Computed values

According to PET-OMat-S (machine-learned potential), Nb4Pd4Si3Ge (Pm) has an incompressibility of 186 GPa.